DFT results

r2SCAN meta-GGA predicts that Be1 Cl4 Li2 (space group I-42d) has a bulk modulus of 16 GPa. r2SCAN meta-GGA gives Mg2Zr (space group I4/mmm) a maximum local magnetic moment of 0.49 μB, a magnetization of 0.00 T, an absolute value of the spin polarization at EF of 0.00 % and an energy advantage of parallel spin alignment over the best alternative arrangement of -8.2 meV per magnetic atom. r2SCAN meta-GGA gives Sr2LaSi (space group P42/n) a ρ of 3.91 g/cc, a formation energy ΔEcp relative to the most competing phases of 94 meV per atom, an atomization energy per atom of 3.37 eV/atom and a DOS at the Fermi level of 0.37 per eV per atom. r2SCAN meta-GGA predicts that Ba1 Pd3 Si5 (space group Pmmn) has a formation energy of -0.43 eV/atom.